Within transition-state theory on RPBE with PBEsol's prefactor, a single adatom of Ni at a step of type A (square microfacet) on Hf(0001) (remark: the same calculation in r2SCAN+rVV10 missed its lab check on barriers; the program warned about an electronic state; the slab's magnetism may be an artefact) is found to have a Γ_edge per path for hops along the step foot at 25 °C of 510 s⁻¹, a Γ_edge per path for hops along the step foot at 100 °C of 49000 s⁻¹, a Γ_edge per path for hops along the step foot at 250 °C of 9e+06 s⁻¹ and a Γ_edge per path for hops along the step foot at 400 °C of 1.6e+08 s⁻¹. a single adatom of Mn at a step of type A (square microfacet) on Au(111) was studied in transition-state theory on RPBE with r²SCAN+rVV10's prefactor (remark: the same calculation in r2SCAN+rVV10 missed its lab check on barriers), where its Γ_edge per path for hops along the step foot at 25 °C equals 19000 s⁻¹, its Γ_edge per path for hops along the step foot at 100 °C equals 900000 s⁻¹, its Γ_edge per path for hops along the step foot at 250 °C equals 7.4e+07 s⁻¹ and its Γ_edge per path for hops along the step foot at 400 °C equals 8.5e+08 s⁻¹. a single nickel adatom at the B-type step edge, with its triangular microfacet, on iridium (111) was studied in transition-state theory on PBEsol with r²SCAN+rVV10's prefactor (remark: the same calculation in r2SCAN+rVV10 missed its lab check on barriers), where its Γ_edge per path for hops along the step foot at 25 °C equals 26 s⁻¹, its Γ_edge per path for hops along the step foot at 100 °C equals 3800 s⁻¹, its Γ_edge per path for hops along the step foot at 250 °C equals 1.1e+06 s⁻¹ and its Γ_edge per path for hops along the step foot at 400 °C equals 2.6e+07 s⁻¹. a single Zr adatom at a B step (with a triangular microfacet) of Al(111) was studied in transition-state theory on PBEsol with r²SCAN+rVV10's prefactor (remark: the same calculation in r2SCAN+rVV10 missed its lab check on barriers; the search for paths was incomplete; a lower site may have been missed; the adatom is metastable, as it's lower once it enters or rearranges the surface; a saddle lies slightly off the traced path; the prefactor is assumed, and may be tenfold off), where its Γ_edge per path for hops along the step foot at 25 °C equals 9e+09 s⁻¹, its Γ_edge per path for hops along the step foot at 100 °C equals 2.7e+10 s⁻¹ and its Γ_edge per path for hops along the step foot at 250 °C equals 9.2e+10 s⁻¹.